| crystal | symmetry | case | method | remark | result |
|---|---|---|---|---|---|
| Fe_5 adsorbed on pristine β-Si3N4(0001) | - | lowest heaped or upright form | r2SCAN+rVV10 | an atom lies within the surface; the surface is metastable, as it has a lower form | d_min(Fe-Fe) in the cluster 2.38 Å; d_min(N_surf) 1.94 Å; qB(cluster) 2.24 e; Hirshfeld-partitioned net spin moment on the supported cluster 15.6 μ_B; adhesion energy of the cluster to the support, without cluster relaxation energy (positive = attractive) 11.26 eV |
| Si(100)-(2×1), with one H on each dimer atom | - | reaction Si-H* + AlH3(NMe3) → Si-AlH2(NMe3)* + H2 (ligand exchange on a hydrogen-ended surface), 1.18 nm² cell | HSE06-D3(BJ)//r2SCAN+rVV10 | not checked against measurements | reactant Ead (negative for exothermic adsorption) -0.55 eV; ΔE from infinitely separated reactants to infinitely separated products -0.71 eV; net energy change for adsorption plus surface reaction, starting from separated reactants and excluding product desorption -0.64 eV |
| atomic nitrogen adsorbed on Ti5Si3(0001) exposing both Si and Ti atoms | - | - | rev-vdW-DF2 | the program warned about an electronic state; an adsorbed atom has sunk below the surface | Bader charge on the adsorbate (net) -1.76 e; ΔΦ_ads at an area of 1.44 nm² per adsorbate 0.03 eV |
| zinc-blende gallium arsenide | - | Cl at the As position (Cl_{As}), net spin 0 μB at charge +2 and 1 μB at charge +1 | HSE | one charge is never the lowest (negative U); such values missed their lab check | photoluminescence linewidth at 0 K for recombination of a valence-band hole with the defect in charge state +1 0.22 eV |
| quartz (silica) | P3_221 | complex of S at the O position and F at the O position (S_{O}–F_{O}), net spin 1 μB at charge 0 and 0 μB at charge -1, in a metastable form at charge -1 | r²SCAN | one charge is never the lowest (negative U); such energies were too low in their lab check | vertical optical emission energy, conduction band to defect, charge 0 before capture 0.07 eV; vertical excitation energy from the defect level to the CBM, initial charge state -1 4.37 eV; photon energy of vertical emission on hole capture at charge -1, if radiative 2.24 eV; vertical photoionization energy for hole emission from charge state 0 6.54 eV |
| aminated monoclinic HfO2(001) (bridging NH2: 3.8 nm⁻², bridging OH: 3.8 nm⁻²) | - | W atom (in F5W; bonded to 5 F, and to N and O of the surface) of reacted WF6 (split into F5H2NW (with NH2 from the slab, on Hf and O) and F (on Hf)), coverage 0.95 per nm² | r2SCAN on r2SCAN+rVV10 geometries | the surface is metastable, as it has a lower form; other products may be lower; less sure, as electrons probably drifted into a level that the hole pulls down | net Bader charge of the core-ionized tungsten atom, core-hole charge included 3.00 e; core-hole-induced increase in the adsorbate's Bader electron count (overestimates CT) 0.75 |
| hydrogenated a-SiC containing 42 atom % H (Si40C44H60 supercell) | - | reaction Si-Si + H2S → Si-SH + H-Si of one molecule with one Si-Si bond, at one 2.31 Å bond picked as typical, with the attacked Si bonded to 1 H, 2 C and 1 Si, and the leaving Si to 2 C and 2 Si at angles of 103°, 113° and 114° to the bond | r2SCAN+rVV10 | the glass is a bond-switching model; other bonds change too | transition-state ΔZPE with respect to the free molecule and the bare glass 0.00 eV |
| wurtzite gallium nitride | P6_3mc | complex of the N self-interstitial and In at the Ga position (N_{i}–In_{Ga}), net spin 1 μB at charge 0 and 0 μB at charge -1 | HSE | the pair isn't bound at some charges; such barriers missed their lab check, and real ones can be far lower | ΔEb for electron capture, q = 0 (classical, from potential energy curves along the configuration coordinate) 0.03 eV; electron capture barrier from Marcus theory (initial charge state 0) 0.03 eV; ΔEb for hole capture, q = -1 (classical, from potential energy curves along the configuration coordinate) 1.51 eV; nonradiative hole capture barrier in the Marcus approximation, charge state -1 before capture 0.94 eV |
| ordered Hf0.5Zr0.5O2 | Pc | complex of C at the O position and Al at the Zr position (C_{O}–Al_{Zr}), polar orthorhombic phase, Hf and Zr in alternate (001) planes, charge 0, spin 1/2, on the O site with 1 Hf and 2 Zr at a mean 2.11 Å, about C1 symmetry, nucleus: C with 1 O at 1.48 Å, 1 Al at 1.94 Å and 1 Hf at 2.31 Å, part of the defect and with the most spin | HSE | - | A(¹³C) principal value (smallest in magnitude) 12.9 MHz; A(¹³C) principal value (second largest in magnitude) 18.1 MHz; ¹³C hyperfine principal value Azz (largest in magnitude) 219 MHz; core-polarization correction to the ¹³C Fermi-contact hyperfine coupling -77.6 MHz |
| CHCHCC(O)CH2CH2CC* + O* → CCHCC(O)CH2CH2CC* + OH* on Ir(100) | - | - | rev-vdW-DF2 | - | breaking C-H bond distance at the TS 1.41 Å; H···O distance in the TS geometry (bond making) 1.22 Å; ν‡ (magnitude of the imaginary frequency, fixed slab) 1436 cm^-1; net Bader charge of the adsorbate at the transition state -1.76 e; change in forward activation energy on including zero-point energy -0.15 eV |
| ZB indium phosphide | - | complex of a H interstitial defect and N at the P position (H_{i}–N_{P}), charge 0, spin 1/2, about C3v symmetry, nucleus: In with 1 H at 2.32 Å and 3 P at 2.55 Å, with the most spin | HSE | the isotropic part lacks core polarization | smallest-magnitude principal value of the ¹¹⁵In hyperfine tensor 1999 MHz; principal ¹¹⁵In hyperfine coupling constant of intermediate magnitude 1999 MHz; A(¹¹⁵In) principal value (largest in magnitude) 2404 MHz |
| α-gallium oxide | - | K at the Ga position (K_{Ga}) | DD-RSH-CAM | - | ZPL energy for electron capture by the -1 charge state 3.01 eV; relaxation energy for electron capture in charge state -1 1.51 eV; average phonon energy for electron capture in charge state -1 69 meV; lower limit of the Huang-Rhys parameter for electron capture at q = -1 21.9; classical barrier for nonradiative electron capture in the -1 charge state 0.37 eV; free-to-bound emission peak (radiative electron capture, initial q = -1) 1.49 eV |